Simulation summary

formula  space group  case  theory  remark  result  measured
magnesioferrite (MgFe2O4)  -  -  PBE+U  not the ground state  maximum local spin moment 4.166 Bohr magnetons  ordered moment 2.48 μB (spinel, for Fe, Fe3+ on octahedral B site, 14 mol% Mg on A sites, neutron diffraction)
Pt2Al9  P21/c, monoclinic  (001) surface plane, 4.4 Å thick  PET-OMat-S (machine-learned potential)  -  surface energy γ 1.24 J/m²  -
LiO4I  I41/a, tetragonal  2D form, 2 ML  PBE+D3(BJ)  -  IP 8.38 eV  -
Ga2AsSb  R3m, rhombohedral  (11-20) surface plane, 8.3 Å thick  GGA-PBE  -  IP 4.68 eV  -